* YTa3O9 (space group P1): DFT-r2SCAN energy of formation -3.27 eV/atom
* Rh2SeSCl2 (space group Cm): r2SCAN+rVV10 mean electron mass 0.65 m_e
* ScCo12B6 (space group R-3m): DFT-r2SCAN states at the Fermi level per eV per atom of its element (Sc 3d) 0.36, states at the Fermi level per eV per atom of its element (Co 3d) 0.89, states at the Fermi level per eV per atom of its element (B 2p) 0.17
* NiSb2O6 (space group P321): r2SCAN+U shifted to the HSE06 gap refractive index at long wavelengths 2.06, electronic permittivity 4.26, refractive index at 589 nm 2.15, birefringence at long wavelengths 0.052, birefringence at 589 nm 0.045, onset of direct absorption at 1 per μm 2.53 eV